DFT results

cubic YZn (110) deposited on monoclinic HfTe3 (001)
functional: r2SCAN+rVV10
ideal work of separation (W_sep): 1.57 J/m^2
shortest interfacial contact distance: 3.07 Å
contact potential difference Φ(film) − Φ(substrate): -1.32 eV

R-3c Ti2O3(11-20) on P3121 Te(10-10)
functional: r2SCAN+rVV10
remark: this method failed a lab check: work of separation
ideal work of separation (W_sep): 0.65 J/m^2

Pn-3m Cu2O(110) on F-43m LiAlGe(110)
functional: r2SCAN+rVV10 with HSE06 band edges
valence band offset ΔEv (positive if lower in the substrate): -1.02 eV
conduction band offset ΔEc (positive if lower in the substrate): 0.60 eV

F-43m CuBr(100) on P-4m2 AlInP2(001) [zincblende (100)], fit 4
functional: r2SCAN+rVV10
remark: this method missed its lab check
valence band offset ΔEv (positive if lower in the substrate): 0.89 eV
conduction band offset ΔEc (positive if lower in the substrate): -0.05 eV

F-43m CdS(110) on P-4m2 AlInP2(100) [zincblende (110)], fit 3
functional: r2SCAN+rVV10
remark: this method missed its lab check
valence band offset ΔEv (positive if lower in the substrate): -0.81 eV
conduction band offset ΔEc (positive if lower in the substrate): -1.10 eV

In in place of Si at the interface of NiSi(100) on Si(111), 1.3×10¹⁴ per cm²
functional: HSE06
remark: the contact is strongly strained; an idealized interface; the same calculation in r2SCAN failed its lab check
total energy with the impurity replacing Si in the interior of Si minus that with it at the main interface site: 1.45 eV
energy change on moving the impurity from the main interface site to a substitutional site in the third atomic layer of Si: 0.65 eV
ΔE (substituting for Si in Si atomic layer 2, relative to the main interface site): 0.12 eV
energy for Si-site substitution in the second NiSi atomic layer with respect to the main interfacial site: 0.00 eV
substitutional impurity energy on the silicon site in the bulk region of NiSi, referenced to the principal interface site: 0.80 eV

a-Y0.8Ti0.2O1.16N0.29/GaN interface
functional: dielectric-dependent PBE0
remark: a learned potential made the glass
calculated insulator band gap: 4.389 eV

hexagonal TaSi2 (10-11) deposited on tetragonal Y2BiO2 (101)
functional: r2SCAN+rVV10
ideal work of separation (W_sep): 1.33 J/m^2
shortest interfacial contact distance: 1.69 Å
contact potential difference Φ(film) − Φ(substrate): 2.60 eV

F-43m CdSe(110) on R-3m SrCN2(11-20)
functional: r2SCAN+rVV10
ideal work of separation (W_sep): 0.76 J/m^2
shortest interfacial contact distance: 2.29 Å
interface dipole barrier: 1.90 eV

NbRh deposited on InGaAs2 (110)
functional: r2SCAN with HSE06 band edges
remark: this method failed its lab check
Schottky barrier to the conduction band: -0.06 eV
Schottky barrier to the valence band: 0.58 eV

crystalline Re3Zr/a-ZrO2 stack
functional: r²SCAN
remark: a learned potential made the glass
Φm,vac (separated metal slab): 3.933 eV
unrelaxed interfacial separation energy per unit area: 3.785 J/m^2

Fddd RuGa2(111) on R-3m NaHF2(01-12)
functional: r2SCAN+rVV10 with HSE06 band edges
valence band offset ΔEv (positive if lower in the substrate): 6.30 eV
conduction band offset ΔEc (positive if lower in the substrate): -2.52 eV

interface of KxAg1−xTaO3 (x = 0.5) with BiAlxSc1−xO3 (x = 0.5), (001) orientation, at the in-plane lattice constant of K0.5Ag0.5TaO3
functional: a dielectric-dependent hybrid+SOC
remark: this method failed a lab check: barrier for electrons
conduction band offset ΔEc (positive if lower in the first layer): 0.047 eV

Pa-3 RuSe2(100) on R-3m LaCuO2(01-12)
functional: r2SCAN+rVV10
ideal work of separation (W_sep): 0.68 J/m^2
shortest interfacial contact distance: 2.34 Å
interface dipole barrier: 0.90 eV

largely disordered AlNi/a-HfO2 stack, with 4.5 interfacial O atoms per nm²
functional: r²SCAN
remark: a learned potential made the glass; this method failed its lab check
metal gate effective work function: 3.936 eV

ErH2 deposited on c-BN (110)
functional: r2SCAN with HSE06 band edges
remark: this method failed its lab check; 4f levels left out
Schottky barrier to the conduction band: 2.74 eV
Schottky barrier to the valence band: 3.04 eV